First-principles data

ScGaS3 (P3m1), sheet, 1 layer
functional: PET-OMat-S+D3(BJ) (machine-learned potential)
formation energy: -1.33 eV/atom

tetragonal Fe1 Pb4 Pd1 (I422)
functional: DFT-PBE
density of states within about 0.4 eV of the Fermi level: 0.751 states/eV per atom
spin polarisation near the Fermi level: -39.97 %
largest spin moment on one atom: 2.559 μB

orthorhombic silver bismuth tetraiodide (Imma)
functional: PET-MAD-S 1.6+D3(BJ) (machine-learned potential)
volume: 37.6 Å³/atom

trigonal Nb1 S1 Se1 (P3̄m1), two-dimensional (2D) nanosheet, 4 layers
functional: optB88-vdW
work function: 5.86 eV